{"formula": "ordered In0.25Al0.75P", "sg": "#215", "case": "Ir(Al) defect, ordered compound, μi set to the pure elements", "xc": "r²SCAN with HSE06 band edges", "remark": "not checked against measurements", "E_form (EF at midgap) [eV]": 2.58, "preferred defect charge q with the electron chemical potential at mid-gap [e]": 0.00}
{"formula": "metallic silver (Ag)", "sg": "#225", "case": "under uniaxial tension along [100], all other stress components relaxed", "xc": "DFT (r2SCAN)", "smallest Christoffel matrix eigenvalue ρv² over all directions at 7.5% tensile strain [GPa]": 3.1, "smallest Christoffel matrix eigenvalue ρv² over all directions at 10% tensile strain [GPa]": 0.2}
{"formula": "InGaZnO4", "sg": "P2/m", "case": "Mn on Ga's site, Ga and Zn ordered in rows, charge -1, spin 5/2, about Cs symmetry, nucleus: Zn with 4 O at 1.93 to 2.01 Å, 3.33 Å from the atom with the most spin, mean of 2 alike", "xc": "hybrid DFT (HSE06)", "remark": "the sign means little, as η is near 1", "⁶⁷Zn quadrupolar coupling constant CQ [MHz]": -8.96, "ηQ": 0.93}
{"formula": "anatase TiO2 (I41/amd) with a 6.25% Ge fraction on the Ti sublattice (1.8×10²¹ cm⁻³)", "case": "regularly spaced neutral dopants, constrained to the pristine r2SCAN cell, no SO coupling", "xc": "TASK on r²SCAN geometries", "remark": "the same calculation in HSE06 missed its lab check; other states lie between the host-like edges", "calculated ΔEg on doping (host-like band edges) [eV]": 0.049}
{"formula": "thermal ALD of CuAl2 on Al/Cu-terminated θ-CuAl2(101) from [Cu(iPr-amd)]2, then Al(CH3)3", "case": "doses: 10 Pa for 2 s then 100 Pa for 10 s, with 5 s purges, iPr-amd: N,N'-diisopropylacetamidinate", "xc": "a mean-field microkinetic model on rev-vdW-DF2 (worse than guessing on published processes)", "remark": "this model missed its lab check; growth from the precursor alone may be false; the precursor already loosens a ligand as it lands; the model has no sink for the precursor's carbon, so any that stays limits growth; saturation is unsure, as dense layers rebuild the surface; growth, off the film's composition, with solid C favoured; the co-reactant alone keeps depositing its own metal; not yet steady", "net GPC (Al, 200 °C) [atoms/nm²]": 0.0063, "net GPC (Cu, 200 °C) [atoms/nm²]": 0.37, "net GPC (Al, 300 °C) [atoms/nm²]": 0.20, "net GPC (Cu, 300 °C) [atoms/nm²]": 0.45}
{"formula": "a-In-Zn-O (cation ratio In:Zn = 5:1)", "case": "In atom (neighbours O at 2.12, 2.18, 2.19, 2.26, 2.31 and 2.46 Å; nearest metal In at 3.40 Å; 4.68 Å from the defect) at an O vacancy with one H 2.6 Å away (charge 0; as H on metal; the missing O was bonded to 3 In; the metals nearest to the vacant site are In at 2.0 Å, In at 2.1 Å, In at 2.3 Å, Zn at 3.3 Å and Zn at 3.3 Å)", "xc": "LAK on r²SCAN geometries", "remark": "not checked against measurements; a learned potential made the glass; it may ionize in a larger cell; the isotropic part lacks core polarization; this form is never the stable one in HSE06", "¹¹⁵In isotropic hyperfine coupling constant [MHz]": 74.0, "weakest principal hyperfine coupling to the indium-115 nucleus [MHz]": 73.0, "principal hyperfine parameter Aii of ¹¹⁵In (second largest in magnitude) [MHz]": 73.0, "¹¹⁵In hyperfine coupling tensor principal component (largest in magnitude) [MHz]": 76.0}
{"formula": "XeF2 adsorption on GaN(0001) covered by NH2 on 0.75 and NH3 on 0.25 of the top Ga atoms", "case": "coverage 0.95 per nm², reacted: split into Xe (unbound) and 2 × F (unbound), 2 Xe-F bonds opened", "xc": "ωB97M-V//r²SCAN+rVV10", "remark": "not checked against measurements; the slab has an unscreened polarization field; other products may be lower", "energy of reactive adsorption from the gas phase, negative for exothermic adsorption [eV]": -3.31}
{"formula": "interstitial Ga near the interface of amorphous Al2O3 on amorphous InGa3Zn2O8", "case": "1.3 Å into the amorphous InGa3Zn2O8 from interface 1, bonded to 4 O at charge +3, bonded to 1 Ga + 3 O at charge +1", "xc": "hybrid DFT (HSE06)", "remark": "one site in one model; the defect moves or rebonds away from this site; this method missed its lab check", "isotropic Ga-69 hyperfine coupling constant of the atom with the largest spin density, charge state +2 [MHz]": 3082.8}
{"formula": "SiH3Cl adsorbed on Si-terminated tetragonal WSi2(112) precovered with 12.9 O per nm²", "case": "1.24 nm² cell", "xc": "optB88-vdW//rev-vdW-DF2", "remark": "the same calculation in rev-vdW-DF2 missed its lab check on clean surfaces; the surface itself rearranges; it may split as it lands; may include a further rebuilding of the surface", "E_ads (negative if bound) [eV]": -0.60}
{"formula": "Bi-doped Si3Ge (P-4m2, 1.56% of Ge sites substituted, 1.9×10²⁰ cm⁻³)", "case": "ordered alloy, periodically repeated neutral dopants, lattice constants fixed at the undoped r2SCAN values, no SOC", "xc": "TASK on r²SCAN geometries", "remark": "not checked against measurements; the sampled k-points may miss some valleys", "EF − EC [eV]": 0.268}
{"formula": "Si(100)-2×1 with both atoms of every dimer capped by a single H", "case": "reaction Si-H* + Cu(hfac)2 → Si-Cu(hfac)* + Hhfac (ligand exchange on a hydrogen-ended surface), in-plane supercell area 1.18 nm²", "xc": "r²SCAN+rVV10", "remark": "crowded by its periodic images", "TS distance between the H and O atoms that become bonded [angstrom]": 1.39, "TS distance between the Cu and Si atoms that become bonded [angstrom]": 2.35, "R(Si-H) in the transition-state geometry, bond broken [angstrom]": 1.82, "R(Cu-O) in the transition-state geometry, shorter of the two bonds broken [angstrom]": 1.99, "R(Cu-O) in the transition-state geometry, longer of the two bonds broken [angstrom]": 2.80, "lower limit of the transition-state imaginary frequency [cm^-1]": 1013}
{"formula": "a-Ga-Zn-O (cation ratio Ga:Zn = 1:5)", "case": "O atom (bonded to 1 Ga and 3 Zn; 3.22 Å from the defect) at interstitial H (charge -1; as a hydroxyl; nearest metals Zn at 2.3 Å, Zn at 2.5 Å, Zn at 2.8 Å, Zn at 3.0 Å and Zn at 3.4 Å)", "xc": "LAK on r²SCAN geometries", "remark": "such values missed their lab check; a learned potential made the glass; metals trap two of the electrons, and in HSE06 such forms are almost never as stable as charge +1; includes a lasting rearrangement of the glass", "¹⁷O quadrupolar coupling constant C_Q [MHz]": 1.19}
{"formula": "the reaction Ru(cymene)(chd)* → Ru(cyclo[C(CH(CH2)(CH3))CHCHC(CH3)CHCH])(chd)* + H* on Ru(10-15) precovered with 5.9 NH per nm²", "case": "1.69 nm² cell, chd: 1,3-cyclohexadiene, cymene: p-cymene", "xc": "r²SCAN+rVV10//rev-vdW-DF2", "remark": "the same calculation in rev-vdW-DF2 missed its lab check on clean surfaces' barriers; the layer rearranges into a higher form than its reference, and a lower one may exist; the search may have missed a lower arrangement of the layer; a lower path, on which other bonds change too, may exist", "ETS relative to the gas-phase reactant [eV]": -1.95, "transition-state destabilization relative to the clean surface, both energies referenced to the gas (positive = less stable) [eV]": 3.79}
{"formula": "gallium(III) antimonide-I", "case": "(Ga(Sb) + Be(Ga)) complex, charge -1, C3v symmetry, local vibrational mode: the highest of 2 found about its light atoms, 2-fold degenerate", "xc": "DFT (r2SCAN)", "kinetic energy distribution (KED) fraction for the Be atom in the defect": 0.95}
{"formula": "amorphous mixed oxide of indium, gallium and zinc in the atomic proportions 4:1:1", "case": "In atom (bonded to 6 O; 3.91 Å from the defect) at interstitial H (charge -1; as a hydroxyl; nearest metals Ga at 2.5 Å, Ga at 2.5 Å, In at 2.6 Å, In at 2.7 Å and In at 2.8 Å)", "xc": "DFT (r2SCAN)", "remark": "such values missed their lab check, which had only other elements; a learned potential made the glass; the structure isn't a minimum in HSE06; metals trap two of the electrons, and in HSE06 such forms are almost never as stable as charge +1", "¹¹⁵In C_Q [MHz]": -163, "asymmetry parameter η of the electric field gradient tensor": 0.66}
{"formula": "Au_1 on Al(110)", "xc": "r²SCAN+rVV10", "remark": "this method missed its lab check on barriers", "adatom migration barrier for hopping in the most favourable direction [eV]": 0.687, "adatom migration barrier for hopping in the second most favorable direction [eV]": 1.041, "exchange-mechanism migration barrier of the adatom at the surface [eV]": 0.466}
{"formula": "amorphous In-Zn oxide (In:Zn = 1:2)", "case": "O atom (bonded to 2 In and 2 Zn; 2.76 Å from the defect) at an O vacancy with two H 4.3 Å away (charge 0; as two H on metals; the missing O was bonded to 4 In; the metals nearest to the vacant site are In at 2.2 Å, In at 2.7 Å, In at 2.7 Å, In at 2.9 Å and Zn at 3.0 Å)", "xc": "DFT (r2SCAN)", "remark": "such values missed their lab check; a learned potential made the glass; includes a lasting rearrangement of the glass", "¹⁷O quadrupolar coupling constant C_Q [MHz]": 1.73, "asymmetry parameter η of the electric field gradient tensor": 0.23}
{"formula": "α-quartz silicon(IV) oxide", "case": "(Sn(Si) + S(O)) complex, charge +3, spin 1/2, about C1 symmetry, nucleus: O with 1 S at 1.55 Å and 1 Si at 1.75 Å, 1.55 Å from the atom with the most spin", "xc": "r²SCAN on HSE06 geometries", "nuclear quadrupole coupling constant of ¹⁷O [MHz]": -8.01, "spin density integrated over the atom's Voronoi cell [electrons]": 0.146}
{"formula": "Pd on Ru's site in amorphous Ru46W28N26", "case": "mean over sites", "xc": "RPBE on r²SCAN geometries", "remark": "not checked against measurements; a learned potential made the glass; only 2 sites gave a value", "formation energy of the substitutional atom, bulk Pd and Ru references [eV]": 0.43}
{"formula": "rock salt magnesium monoxide", "case": "(v(O) + Na(Mg)) complex, q = -1", "xc": "DFT (r2SCAN)", "remark": "leaves out electrons in basins with no nucleus", "mean QTAIM charge q(Mg) of 4 atoms 2.4 Å from the centre of the defect [e]": 1.63, "mean QTAIM charge q(O) of 4 atoms 2.5 Å from the centre of the defect [e]": -1.66, "mean QTAIM charge q(Mg) of 5 atoms 3.1 Å from the centre of the defect [e]": 1.66, "net atomic charge from Bader analysis for one O atom 3.3 Å from the center of the defect [e]": -1.66, "net atomic charge from Bader analysis for one Mg atom 3.8 Å from the center of the defect [e]": 1.67, "mean QTAIM charge q(Mg) of 3 atoms 4.4 Å from the centre of the defect [e]": 1.67}
{"formula": "rutile magnesium difluoride", "sg": "#136", "case": "Ir(Mg) defect, chemical potentials referenced to the elemental phases", "xc": "hybrid DFT (HSE06)", "remark": "a hybrid suits this metal reservoir poorly; not checked against measurements", "E_form (EF at midgap) [eV]": 8.36, "preferred defect charge q with the electron chemical potential at mid-gap [e]": 1, "defect formation energy at the valence band maximum (q = +2) [eV]": 1.83, "defect formation energy at the valence band maximum (q = +1) [eV]": 3.62, "defect formation energy at the valence band maximum (q = 0) [eV]": 9.38, "defect formation energy at the valence band maximum (q = -1) [eV]": 17.03}
{"formula": "bare rutile TiO2(110)", "case": "ordered monolayer of the carboxylic acid C7HF5O2 (R-COOH → RCOO* + H*, R = pentafluorophenyl, H* on a surface anion), 3.49 × 10¹⁴ molecules/cm², 2 per cell", "xc": "r²SCAN+rVV10 on rev-vdW-DF2 geometries", "remark": "not checked against measurements; sensitive to the slab's thickness", "reaction energy per molecule relative to the uncoated surface and gas-phase molecules (negative = favorable) [eV]": -2.26}
{"formula": "Bi1 Sb1 Te3", "sg": "#10", "case": "Nb(Bi) defect, ordered alloy, at the chemical-potential limit that minimizes the defect formation energy, μ_Nb = -1.31 eV and μ_Bi = -0.41 eV referenced to the elements", "xc": "r²SCAN+rVV10 with HSE06 band edges", "remark": "an unsure finite-size correction; a lower state may be missing; the defect may not keep this charge in a larger cell; not checked against measurements", "defect formation energy at the valence band maximum (q = -2) [eV]": 2.98}
{"formula": "O-site C with added H close to the a-SiO2/a-InGaZnO4 interface", "case": "distance from interface 1 into the amorphous SiO2: 1.2 Å", "xc": "hybrid DFT (HSE06)", "remark": "one site in one model; includes a wider rearrangement of the stack; an unsure charge correction; the passivant doesn't stay bonded at the defect; not checked against measurements", "ΔE of the passivation reaction with H2 molecules as reference, EF = midgap of a-InGaZnO4 (ΔE < 0 exothermic) [eV]": -1.34}